Simulation summary

interstitial hydrogen in amorphous indium germanium oxide (In:Ge = 5:1), charge state -1, H forms a hydroxyl on an O with two In neighbours (2.13, 2.22 Å), nearest other O 1.59 Å from H; r2SCAN (remark: a learned potential made the glass; this method's wavenumbers just missed their lab check); harmonic O-H stretch wavenumber 3109 cm-1; O-H bond length 0.994 Å; Bader charge of H 0.60 e
interstitial hydrogen in amorphous indium niobium oxide (In:Nb = 5:1), q = -1, O–H group with O–In = 2.16, 2.25, 2.28 Å and H···O = 1.82 Å to the next O; r2SCAN (remark: a learned potential made the glass; this method's wavenumbers just missed their lab check); harmonic O-H stretch wavenumber 3358 cm-1; O-H bond length 0.985 Å; Bader charge of H 0.62 e